Ge2 Sc5 (space group #72); r2SCAN; volume per atom 21 A^3/atom
NaOsO3 (space group R-3); HSE06; volume per atom 13 A^3/atom